Simulation summary

Calculations on IrPt3Si4 [Pm] (+3% shear strain between [001] and [010]) with PBEsol yield a density of states N(E) averaged over approximately E$_F$ ± 0.2 eV of 0.246 states/eV per atom.
With LDA, we obtain for manganese nickel silver germanide (MnNiAgGe) [F$\bar{4}$3m, No. 216] a density of states N(E) averaged over approximately E$_F$ ± 0.2 eV of 0.494 states/eV per atom, an average band velocity magnitude at E$_F$ of 4.488 10⁵ m/s, a degree of spin polarisation around E$_F$ of 5.39 % and a highest spin magnetic moment among all atomic sites of 3.469 Bohr magnetons.
Calculations on B2 LaMg with PBE yield a density of states N(E) averaged over approximately E$_F$ ± 0.2 eV of 1.049 states/eV per atom and an average band velocity magnitude at E$_F$ of 3.441 10⁵ m/s.
Calculations on intermetallic AgAl [R$\bar{3}$m, No. 166] with PBEsol yield a density of states N(E) averaged over approximately E$_F$ ± 0.2 eV of 0.322 states/eV per atom and an average band velocity magnitude at E$_F$ of 9.974 10⁵ m/s.
With AM05, we obtain for intermetallic Ag$_3$Cu$_3$In$_2$ [Pmm2, No. 25] a density of states N(E) averaged over approximately E$_F$ ± 0.2 eV of 0.321 states/eV per atom.
Calculations on intermetallic NiCoIn [P3m1, No. 156] with LDA yield a density of states N(E) averaged over approximately E$_F$ ± 0.2 eV of 1.250 states/eV per atom, a degree of spin polarisation around E$_F$ of -59.41 % and a highest spin magnetic moment among all atomic sites of 1.371 Bohr magnetons.
With LDA, we obtain for GeSiTi$_2$ [P$\bar{6}$m2, No. 187] (biaxial ε$_∥$ = -1.6%, (0001) plane) (remark: doubtful) a density of states N(E) averaged over approximately E$_F$ ± 0.2 eV of 0.599 states/eV per atom.
With PBEsol, we obtain for D023 Al$_3$Hf (10 GPa) a density of states N(E) averaged over approximately E$_F$ ± 0.2 eV of 0.270 states/eV per atom.
With PBEsol, we obtain for sodium lithium cobalt oxide (NaLiCo$_2$O$_4$) [Pmm2, No. 25] (-1.6% uniaxial deformation along [001]) (remark: doubtful) a density of states N(E) averaged over approximately E$_F$ ± 0.2 eV of 0.405 states/eV per atom.
With PBEsol, we obtain for PdCu5Sn2 [Pm] (+1% uniaxial strain along [100]) a density of states N(E) averaged over approximately E$_F$ ± 0.2 eV of 0.300 states/eV per atom, an E$_{strain}$ of 0.528 meV per atom and an applied uniaxial stress (σ > 0 for tension) of 1.014 GPa.
Calculations on a freestanding sheet of zirconium tungsten vanadium selenide (Zr$_2$WVSe$_8$) with LDA (remark: doubtful: the average over energy may be far from the value at the Fermi level itself, and can even change the other way) yield a density of states N(E) averaged over approximately E$_F$ ± 0.2 eV of 0.625 states/eV per atom.
With r2SCAN+rVV10, we obtain for Ga$_2$Ge$_2$Te$_5$ [P$\bar{3}$m1, No. 164] (biaxial ε$_∥$ = +2%, (0001) plane) (remark: doubtful) a density of states N(E) averaged over approximately E$_F$ ± 0.2 eV of 0.320 states/eV per atom and an E$_{strain}$ of 6.146 meV per atom.